First-principles data

Crystal  Space group  System  Theory  Remark  Result
Ge3Si6C  R3m  (0001) in-plane biaxial strain of +2%, no out-of-plane cell relaxation  PET-OMAD-S (machine-learned potential)  -  strain energy 9.233 meV per atom; average in-plane stress (σxx + σyy)/2 (tensile > 0) 3.818 GPa
titanite-type CaGe2O5  C2/c  +1.2% equibiaxial strain in (100)  r²SCAN  -  strain energy 2.992 meV per atom; average in-plane stress (σxx + σyy)/2 (tensile > 0) 3.867 GPa
Ta5W3  P4/mmm  -2.4% uniaxial strain along [001]  PET-OMAD-S (machine-learned potential)  -  strain energy 4.782 meV per atom; uniaxial tensile stress (negative in compression) -3.808 GPa
Ga4AlP5  R3m  +0.8% equibiaxial strain in (0001)  GFN1-xTB (tight binding)  -  strain energy 1.316 meV per atom; average in-plane stress (σxx + σyy)/2 (tensile > 0) 1.172 GPa
ZnSiO3  R32  -1.5% equibiaxial strain in (0001)  rigid-ion Morse (force field)  -  strain energy 6.308 meV per atom; average in-plane stress (σxx + σyy)/2 (tensile > 0) -7.729 GPa
Ga2Al4P5As  P3m1  (0001) in-plane biaxial strain of -4.5%, no out-of-plane cell relaxation  PET-OMAD-S (machine-learned potential)  -  strain energy 55.92 meV per atom; average in-plane stress (σxx + σyy)/2 (tensile > 0) -10.54 GPa
MgZnSSe  Pm  -1.6% equibiaxial strain in (001)  PBEsol  -  strain energy 3.998 meV per atom; average in-plane stress (σxx + σyy)/2 (tensile > 0) -1.710 GPa
Rh8Ge  I4/mmm  +1.5% biaxial strain in the (110) plane  r²SCAN  doubtful  strain energy 3.841 meV per atom
Bi2TeI  R-3m  -1.6% biaxial strain in the (0001) plane  r2SCAN+D3(BJ)  -  strain energy 3.334 meV per atom; average in-plane stress (σxx + σyy)/2 (tensile > 0) -0.879 GPa
MgRhCo2C  P4/mmm  +2.25% equibiaxial strain in (001)  r²SCAN  doubtful  strain energy 12.90 meV per atom; average in-plane stress (σxx + σyy)/2 (tensile > 0) 7.825 GPa
BaRh3Sn2  P6/mmm  -3% biaxial strain in the (11-20) plane, other dimensions held  SevenNet-0 (machine-learned potential)  -  strain energy 32.86 meV per atom; average in-plane stress (σxx + σyy)/2 (tensile > 0) -9.087 GPa
BaSrAgBi  F-43m  -1% biaxial strain in the (111) plane  LDA  -  strain energy 1.441 meV per atom; average in-plane stress (σxx + σyy)/2 (tensile > 0) -0.688 GPa
CoPdNi2Si4  Pm  (001) in-plane biaxial strain of +3%, no out-of-plane cell relaxation  r²SCAN  doubtful  strain energy 26.98 meV per atom
CuCdGe2As4  I-4  -1.2% equibiaxial strain in (001)  r²SCAN  -  strain energy 1.436 meV per atom; average in-plane stress (σxx + σyy)/2 (tensile > 0) -0.912 GPa
Cu2O  Imma  +0.5% equibiaxial strain in (010)  r²SCAN  -  strain energy 0.017 meV per atom; average in-plane stress (σxx + σyy)/2 (tensile > 0) 0.294 GPa
Co2NiCu2  C2/m  -1% uniaxial strain along [010]  EAM (force field)  -  strain energy 0.700 meV per atom; uniaxial tensile stress (negative in compression) -2.010 GPa
CsRbAg6Te4  C2/m  -0.8% uniaxial strain along [001]  PBEsol  -  strain energy 0.105 meV per atom; uniaxial tensile stress (negative in compression) -0.114 GPa
CsGaTe2  Ama2  +1.5% shear strain between [100] and [001]  PET-MAD-S 1.6 (machine-learned potential)  -  strain energy 0.083 meV per atom; shear stress σs 0.029 GPa
VNi5  Cmmm  -1.5% uniaxial strain along [001]  SevenNet-0 (machine-learned potential)  -  strain energy 0.893 meV per atom; uniaxial tensile stress (negative in compression) -1.717 GPa
In3Ga2P2As3  Imm2  -2.4% equibiaxial strain in (010)  PBEsol  -  strain energy 12.10 meV per atom; average in-plane stress (σxx + σyy)/2 (tensile > 0) -3.244 GPa
In2Al2PAs3  Cmm2  -3% equibiaxial strain in (001)  PBEsol+D3(BJ)  -  strain energy 13.90 meV per atom; average in-plane stress (σxx + σyy)/2 (tensile > 0) -3.121 GPa
Mg5Pd4Pt  P4/mmm  +3.38% [100]/[001] shear strain  PBEsol  -  strain energy 4.273 meV per atom; shear stress σs 2.615 GPa
HfTi4C5  R-3m  uniaxial strain ε = +3% along [11-20]  GFN1-xTB (tight binding)  -  strain energy 9.191 meV per atom; uniaxial tensile stress (negative in compression) 9.242 GPa
Y8CoAg2  C2/m  uniaxial strain ε = -0.75% along [001]  MACE-MPA-0 (machine-learned potential)  -  strain energy 0.246 meV per atom; uniaxial tensile stress (negative in compression) -0.399 GPa
MnFe3Ni8  Fmmm  +4.5% shear strain between [001] and [010]  MEAM (force field)  -  strain energy 6.521 meV per atom; shear stress σs 4.093 GPa
B2 AgCd  -  +1.5% equibiaxial strain in (001)  r²SCAN  doubtful  strain energy 1.730 meV per atom
SO3  P21/c  +3% equibiaxial strain in (001)  PET-OMat-S+D3(BJ) (machine-learned potential)  -  strain energy 3.295 meV per atom; average in-plane stress (σxx + σyy)/2 (tensile > 0) 1.079 GPa
YMnFeGe2  I-4m2  +0.75% equibiaxial strain in (001)  SevenNet-l3i5 (machine-learned potential)  -  strain energy 0.869 meV per atom; average in-plane stress (σxx + σyy)/2 (tensile > 0) 1.103 GPa
KNa2YCl6  R3  -1.5% equibiaxial strain in (0001)  PBEsol  -  strain energy 1.762 meV per atom; average in-plane stress (σxx + σyy)/2 (tensile > 0) -0.478 GPa
beta-PbO2  P42/mnm  +3% biaxial strain in the (001) plane  r²SCAN  -  strain energy 11.47 meV per atom; average in-plane stress (σxx + σyy)/2 (tensile > 0) 4.426 GPa
Cd6SnS3Se4  Cm  +2% equibiaxial strain in (001)  PET-OMAD-S (machine-learned potential)  -  strain energy 5.692 meV per atom; average in-plane stress (σxx + σyy)/2 (tensile > 0) 2.055 GPa
Ta5Nb2  I4/mmm  (001) in-plane biaxial strain of -4.5%, no out-of-plane cell relaxation  PET-OMAD-S (machine-learned potential)  -  strain energy 86.41 meV per atom; average in-plane stress (σxx + σyy)/2 (tensile > 0) -19.54 GPa